Computed values

| Crystal | Symmetry | Case | Functional | Remark | Result |
|---|---|---|---|---|---|
| atomic O adsorbed on amorphous SiO2 with 4.1 Si-CH3 per nm² | - | at an adsorbate coverage of 0.69 per square nanometre | r2SCAN+rVV10 | one small patch, and a learned potential made the glass; at best metastable, as a reacted form is lower in r2SCAN+rVV10; a bond of the surface opens | deformation energy of the surface 3.35 eV; interaction energy of the deformed adsorbate and surface -5.06 eV; nonlocal dispersion term of the adsorption energy -0.08 eV; zero-point energy change on adsorption 0.10 eV; highest harmonic wavenumber of the adsorbate 970 cm-1 |
| bare bixbyite Y2O3(111) | - | reaction Y* + Ga(CH3)3(g) → [1 Ga in Y's place]* + Y(CH3)3(g) at a top Y atom (originally bonded to 5 O), 1.94 nm² cell | RPBE//r2SCAN+rVV10 | not checked against measurements | reaction energy of the conversion 5.33 eV |
| amorphous indium gallium zinc oxide with an atomic ratio of In:Ga:Zn = 2:1:2 | - | O atom (bonded to 4 In at 2.09 to 2.63 Å), pristine structure from quench run 3 | LAK on r2SCAN geometries | such values missed their lab check; a learned potential made the glass | quadrupole coupling C_Q of ¹⁷O -1.89 MHz |
| gaseous BiF5 | - | name: bismuth pentafluoride | ωB97X-D3(BJ) | - | zero-point energy 0.271 eV; lowest harmonic wavenumber 80 cm-1; highest harmonic wavenumber 644 cm-1 |
| InGaZnO4 | P2/m | Li on Zn's site, Ga and Zn ordered in rows, charge +1, spin 1, about C1 symmetry, nucleus: Zn with 4 O at 1.94 to 1.98 Å, 2.54 Å from the atom with the most spin | PBEsol on HSE06 geometries | the isotropic part lacks core polarization | isotropic ⁶⁷Zn hyperfine coupling a -5.77 MHz; axial ⁶⁷Zn hyperfine coupling b (A∥ = a + 2b) 1.69 MHz |
| SiO2 on Si(001) (model 3) | - | Si dangling bond (backed by three Si, a centre of the Pb family) with B in place of the Si near the interface, 0.9 Å into the Si from interface 1 | HISS | one site in one model; not checked against measurements | passivation reaction energy (negative if exothermic) exchanging atoms with α-rhombohedral B and Si (Fermi level at mid-gap of Si) 0.10 eV |
| adsorbed CH₂NH on Al-terminated RuAl(100) | - | - | optB88-vdW//rev-vdW-DF2 | the same calculation in rev-vdW-DF2 missed its lab check | adsorption energy (negative if bound) -1.82 eV; formation energy (against CH4(g), NH3(g) and H2(g)) 0.53 eV |
| β-Si₃N₄ (0001) with surface densities of 6.0 nm⁻² for NH₂ and 6.0 nm⁻² for NH | - | Cl atom (bonded to Ge; Cl-Ge 2.37 Å; one of 2 alike) of intact adsorbed GeCl4, surface concentration Γ = 0.67 nm⁻² | r2SCAN on r2SCAN+rVV10 geometries | a bond of the surface opens | Bader charge of Cl (ground state) -0.65 e; Bader charge of Cl (with the core hole, counting its charge) 0.04 e; adsorbate's gain of Bader electrons with the core hole (which overstates the charge transfer) 0.16; range of the initial-state Cl 2p3/2 shifts over the like atoms (highest less lowest) 0.34 eV |